Calculated properties

Formula & Case & Theory & Remark & Result \\
\hline
S at the Σ13 (31-40)[0001] symmetric tilt grain boundary in hcp Ru & one solute atom per 0.83 nm² & RPBE & only its sign in r2SCAN was checked against measurements; the host has moments that may be an artifact & effect of solute on work of separation, per solute atom, Rice-Wang (positive = cohesion-enhancing, negative = embrittling), ground-state solute site on either fracture surface -2.79 eV \\
Ar at the bcc Mo Σ9 (114)[1-10] symmetric tilt GB & area per solute atom of 0.84 nm² & DFT (r2SCAN) & only its sign was checked against measurements & Rice-Wang change in work of separation per solute atom, solute left in its as-cleaved position (negative if embrittling) -5.02 eV; ΔW$_{sep}$ (solute at its as-cleaved surface site) -0.95 J m-2 \\
copper on Sc sites in the Al$_{3}$Sc(111) / Ta-terminated WC-type TaN(0001) coincidence interface & one impurity atom per 0.87 nm², near-coincidence match of 1:4 surface cells, in-plane rotation 0°, misfit accommodated by straining TaN -1.6% and -1.6% & DFT (r2SCAN) & this method missed its lab check; an idealized interface, with no sites tried inside the TaN; the host has moments that may be an artifact; the conductor would break within itself first & Rice-Wang ΔW$_{sep}$ per solute, solute retained on the cleaved TaN surface (< 0 embrittling) 0.55 eV; solute effect on work of separation, ΔW$_{sep}$ per unit area, solute on the TaN cleavage surface 0.10 J m-2 \\
WC-type TaN with Cu substituted on Ta sites at the (11-22) twin boundary & area per solute atom of 0.84 nm² & DFT (r2SCAN) & not checked against measurements; may not be fully relaxed; the host has moments that may be an artifact & effect of solute on work of separation, per solute atom, Rice-Wang (positive = cohesion-enhancing, negative = embrittling), ground-state solute site on either fracture surface -0.94 eV; ΔW$_{sep}$ (solute at its lowest-energy fracture-surface site) -0.18 J m-2; energy to transfer the solute from a substitutional site in bulk TaN to its most stable site on either fracture surface -3.15 eV \\
interfacial Sc in the Cu(111)/Si$_{3}$N$_{4}$(0001) coincidence interface (beta polymorph of Si$_{3}$N$_{4}$) & one impurity atom per 0.50 nm², near-coincidence match of 9:1 surface cells, in-plane rotation 0°, misfit accommodated by straining Si$_{3}$N$_{4}$ -0.3% and -0.3% & DFT-PBEsol & the same calculation in r2SCAN missed its lab check; an idealized interface, with no sites tried inside the Si3N4; the conductor would break within itself first; the fracture surfaces are metastable & solute-induced change in the work of separation per solute atom in the Rice-Wang model, solute on the Cu side after fracture (negative = embrittling) 0.67 eV \\
Cl_Si at the CSL interface between B20-type CoSi(001) and Ru(0001) & Γ = 1/0.96 atoms/nm², 5:15 interface supercell, twisted by 11.6°, Ru lattice strained 2.5% and -1.4% & DFT (r2SCAN) & this method missed its lab check; an idealized interface, with no sites tried inside the Ru; r2SCAN probably overstates its magnetism; may not be fully relaxed; the host has moments that may be an artifact; the interface was relaxed in a higher electronic state; the conductor would break within itself first & Rice-Wang ΔW$_{sep}$ per solute, solute retained on the cleaved CoSi surface (< 0 embrittling) -3.62 eV; solute effect on work of separation, ΔW$_{sep}$ per unit area, solute on the CoSi cleavage surface -0.60 J m-2 \\
Sn at the Σ7 (321)[-111] symmetric tilt grain boundary in fcc Rh & one solute atom per 0.81 nm² & DFT (r2SCAN) & only its sign was checked against measurements; the host has moments that may be an artifact & Rice-Wang change in work of separation per solute atom, solute left in its as-cleaved position (negative if embrittling) -1.25 eV; ΔW$_{sep}$ (solute at its as-cleaved surface site) -0.25 J m-2 \\
coherent Ir(111)/Ru(0001) interface doped with Mo & Γ = 1/0.77 atoms/nm², 1:1 interface supercell, twisted by 0°, Ru lattice strained 0.5% and 0.5% & RPBE & the same calculation in r2SCAN missed its lab check; an idealized interface, with no sites tried inside the Ru; the conductor would break within itself first & solute-induced change in the work of separation per solute atom in the Rice-Wang model, solute on the Ru side after fracture (negative = embrittling) 2.05 eV \\